Computed values

DFT-PBEsol gives Ti3Cu (Pm-3n, no. 223) (in the unit cell of Ti3Pd) an electron-phonon coupling constant λ of 0.616 and an electrons' mean free path at 300 K of 2.276 nm.

DFT-r2SCAN gives ZnCuAl (Ama2, no. 40) an electron-phonon coupling constant λ of 0.188 and an electrons' mean free path at 300 K of 21.57 nm.

DFT-PBEsol gives MgScCu4 (F-43m, no. 216) (in the unit cell of MgYCu4) an electron-phonon coupling constant λ of 0.290 and an electrons' mean free path at 300 K of 8.672 nm.

DFT-r2SCAN predicts that TaNbWSi6 (P2, no. 3) has an electron-phonon coupling constant λ of 0.315 and an electrons' mean free path at 300 K of 8.102 nm.

DFT-r2SCAN predicts that TaW2Ru (Pm, no. 6) has an electron-phonon coupling constant λ of 0.953 and an electrons' mean free path at 300 K of 3.154 nm.

DFT-PBEsol gives Y3Al (Pm-3m) an electron-phonon coupling constant λ of 0.645 and an electrons' mean free path at 300 K of 2.717 nm.

DFT-r2SCAN gives MgAuSb (F-43m, no. 216) an electron-phonon coupling constant λ of 0.149 and an electrons' mean free path at 300 K of 21.16 nm.

DFT-r2SCAN gives Y2Pt2In (Immm, no. 71) an electron-phonon coupling constant λ of 0.481 and an electrons' mean free path at 300 K of 6.224 nm.

DFT-r2SCAN predicts that Pd3Ag (Cmmm, no. 65) has an electron-phonon coupling constant λ of 0.257 and an electrons' mean free path at 300 K of 11.60 nm.

DFT-PBEsol predicts that YCoAl2 (Cmcm, no. 63) has an electron-phonon coupling constant λ of 0.425 and an electrons' mean free path at 300 K of 3.899 nm.

DFT-r2SCAN gives Ni6In2C (Fm-3m) an electron-phonon coupling constant λ of 0.277 and an electrons' mean free path at 300 K of 6.136 nm.

DFT-r2SCAN gives Ta2NbCN2 (Ama2) (on the lattice of Ta2VCN2) an electron-phonon coupling constant λ of 0.334 and an electrons' mean free path at 300 K of 9.430 nm.

DFT-r2SCAN gives V3B4 (Immm) (on the lattice of Ti3B4) an electron-phonon coupling constant λ of 0.375 and an electrons' mean free path at 300 K of 5.118 nm.

DFT-r2SCAN predicts that CuAl3 (C2/m) has an electron-phonon coupling constant λ of 0.388 and an electrons' mean free path at 300 K of 15.79 nm.

DFT-PBEsol predicts that Ti2TaC3 (Immm, no. 71) has an electron-phonon coupling constant λ of 0.431 and an electrons' mean free path at 300 K of 8.058 nm.

DFT-r2SCAN predicts that ZrRuNiMg (F-43m) has an electron-phonon coupling constant λ of 0.116 and an electrons' mean free path at 300 K of 16.75 nm.